Simulation summary

r²SCAN gives CuPdPtCo2Si [Pmm2] (1/1 superlattice) (remark: doubtful: it includes the strain energy of another functional's geometry) an E_form of 0.0 eV/atom.
DFT-LDA gives Ru3Co3Mo4Nb2 [Pmm2] (1/1 superlattice) (remark: doubtful: it includes the strain energy of another functional's geometry) an E_form of 0.1 eV/atom.
As measured, InCl (cubic, P213) has a formation enthalpy of -186.2 kJ/mol (298 K). GGA-PBEsol gives InCl [Fm-3m] an E_form of -0.8 eV/atom.
DFT-LDA predicts that Ag2Pd2Rh2ZrHf [Pmmm] (1/1 superlattice) (remark: doubtful: it includes the strain energy of another functional's geometry) has an E_form of -0.6 eV/atom.
WC gives W2TiTa [P4/mmm] (1/1 superlattice) an E_form of 0.0 eV/atom.
HSE gives Al2CuCo2 [I4mm] (remark: doubtful: it includes the strain energy of another functional's geometry) an E_form of -0.2 eV/atom.
DFT-LDA predicts that BaSrO8 [P2/m] (1 + 1 superlattice) (remark: doubtful: it includes the strain energy of another functional's geometry) has an E_form of -1.4 eV/atom.
HSE gives Pt3CuRhTa [R3m] an E_form of -0.3 eV/atom.
PBEsol+D3 predicts that GaAlAg2O4 [P-3m1] (1/1 superlattice) has an E_form of -1.8 eV/atom.
r²SCAN gives SnAuPd2 [Fm-3m] an E_form of -0.4 eV/atom.
r²SCAN predicts that Ta4VW [Pmmm] (1 + 1 superlattice) has an E_form of 0.0 eV/atom.
MS-B86bl gives IrCoNb2Si2 [P-4m2] (1/1 superlattice) an E_form of -0.7 eV/atom.
RPA@PBEsol gives Co2TiTa [P4/mmm] (1/1 superlattice) (remark: doubtful: it includes the strain energy of another functional's geometry) an E_form of -0.2 eV/atom.
r²SCAN gives AgCuAuI2Br2 [P-4] (2 + 2 superlattice) an E_form of -0.3 eV/atom.
r²SCAN gives Al2BeTe4 [I-4] an E_form of -0.5 eV/atom.
GGA-PBEsol predicts that Mg2SrAs2 [I4/mmm] has an E_form of -0.8 eV/atom.
r²SCAN predicts that Hg4SeTe3 [P3m1] has an E_form of -0.2 eV/atom.
GGA-PBEsol predicts that SnCu2Sb [P-6m2] has an E_form of -0.1 eV/atom.
r²SCAN gives AuSrSi [P-6m2] an E_form of -0.7 eV/atom.
HSE predicts that GaYSi2 [P4/mmm] has an E_form of -0.3 eV/atom.
GGA-PBEsol predicts that ZnIrTiMg [F-43m] has an E_form of -0.4 eV/atom.
AM05 predicts that PtNiPd2Si2 [P21/m] (4/4 superlattice) (remark: doubtful: it includes the strain energy of another functional's geometry) has an E_form of -0.7 eV/atom.
MACE-MPA-0 (machine-learned potential) gives GaCo2Sr [Pmmn] an E_form of -0.1 eV/atom.
PET-OMat-S (machine-learned potential) predicts that Ag2Zn4NiFe [P4/mmm] has an E_form of 0.0 eV/atom.